Simulation summary

CdHgZn5Se7 [R3m]; MACE-MPA-0+D3(BJ) (machine-learned potential); Hill shear modulus: 19.58 GPa; aggregate Young's modulus Y (VRH): 52.79 GPa; C11: 89.26 GPa; C12: 41.80 GPa; C13: 38.13 GPa; C33: 106.3 GPa
Cd2ZnS2Te [P3m1]; PET-OMAD-S (machine-learned potential); Hill shear modulus: 18.26 GPa; aggregate Young's modulus Y (VRH): 49.17 GPa; C11: 77.15 GPa; C12: 38.39 GPa; C13: 37.66 GPa; C33: 101.5 GPa
KNaCdSe2 [I-4m2]; PET-OMAD-S (machine-learned potential); Hill shear modulus: 5.68 GPa; aggregate Young's modulus Y (VRH): 15.62 GPa; C11: 47.53 GPa; C12: 10.07 GPa; C13: 9.68 GPa; C33: 35.72 GPa
ZnGeN2 [R3m]; PET-MAD-S 1.6 (machine-learned potential); Hill shear modulus: 88.44 GPa; aggregate Young's modulus Y (VRH): 224.0 GPa; C11: 304.1 GPa; C12: 108.0 GPa; C13: 71.25 GPa; C33: 327.1 GPa
IrPt2Ni [Pmmm]; HSE06 hybrid DFT (remark: doubtful); Hill shear modulus: 91.41 GPa; aggregate Young's modulus Y (VRH): 241.8 GPa; Voigt-Reuss-Hill Poisson ratio ν_VRH: 0.322; v_L (polycrystal): 4.345 km s⁻¹; aggregate shear-wave velocity V_S: 2.224 km s⁻¹; θ_D from the mean sound velocity: 304.9 K
BaAlSnH [P3m1]; PET-OMat-S+D3(BJ) (machine-learned potential); Hill shear modulus: 33.66 GPa; aggregate Young's modulus Y (VRH): 79.49 GPa; C11: 107.3 GPa; C12: 21.81 GPa; C13: 22.69 GPa; C33: 49.00 GPa
CaMg6Y [P-6m2]; PET-OMat-S (machine-learned potential); Hill shear modulus: 14.88 GPa; aggregate Young's modulus Y (VRH): 38.99 GPa; C11: 53.27 GPa; C12: 30.54 GPa; C13: 18.54 GPa; C33: 66.29 GPa
Nb6NiPt [Pm-3]; PET-OMat-S (machine-learned potential); Hill shear modulus: 81.00 GPa; aggregate Young's modulus Y (VRH): 212.0 GPa; C11: 348.5 GPa; C12: 102.8 GPa; C44: 60.91 GPa; Voigt-Reuss-Hill Poisson ratio ν_VRH: 0.309
CaMgPH [R-3m]; SevenNet-l3i5 (machine-learned potential); Hill shear modulus: 30.79 GPa; aggregate Young's modulus Y (VRH): 76.61 GPa; C11: 95.84 GPa; C12: 34.78 GPa; C13: 30.59 GPa; C33: 71.03 GPa
Co2PdPt5 [I4/mmm]; EAM (force field); Hill shear modulus: 79.14 GPa; aggregate Young's modulus Y (VRH): 216.9 GPa; maximum phonon frequency at Γ (simulation cell): 229.1 1/cm; Voigt-Reuss-Hill Poisson ratio ν_VRH: 0.370; v_L (polycrystal): 4.636 km s⁻¹; aggregate shear-wave velocity V_S: 2.103 km s⁻¹
WSiO4 [I41md]; MACE-MPA-0 (machine-learned potential); Hill shear modulus: 75.69 GPa; aggregate Young's modulus Y (VRH): 202.8 GPa; C11: 382.5 GPa; C12: 43.11 GPa; C13: 149.2 GPa; C33: 514.8 GPa
Cu2ZnSiSe2Te2 [Fmm2]; PET-OMAD-S (machine-learned potential); Hill shear modulus: 25.21 GPa; aggregate Young's modulus Y (VRH): 66.61 GPa; Voigt-Reuss-Hill Poisson ratio ν_VRH: 0.321; v_L (polycrystal): 4.125 km s⁻¹; aggregate shear-wave velocity V_S: 2.117 km s⁻¹; θ_D from the mean sound velocity: 246.9 K
Lu6WS12 [R-3]; SevenNet-0 (machine-learned potential); Hill shear modulus: 24.72 GPa; aggregate Young's modulus Y (VRH): 65.98 GPa; C11: 99.03 GPa; C12: 55.24 GPa; C13: 48.38 GPa; C33: 96.58 GPa
Ag2HgSiSeTe3 [Cm]; GGA-PBEsol; Hill shear modulus: 13.15 GPa; aggregate Young's modulus Y (VRH): 35.72 GPa; Voigt-Reuss-Hill Poisson ratio ν_VRH: 0.358; v_L (polycrystal): 3.031 km s⁻¹; aggregate shear-wave velocity V_S: 1.424 km s⁻¹; θ_D from the mean sound velocity: 155.3 K
Pb2SrS3 [P-3m1]; MACE-MPA-0 (machine-learned potential); Hill shear modulus: 27.01 GPa; aggregate Young's modulus Y (VRH): 68.40 GPa; C11: 84.09 GPa; C12: 27.75 GPa; C13: 35.86 GPa; C33: 71.94 GPa
AlIn5N6 [R3]; GGA-PBEsol; Hill shear modulus: 61.80 GPa; aggregate Young's modulus Y (VRH): 162.2 GPa; C11: 234.0 GPa; C12: 109.5 GPa; C13: 91.61 GPa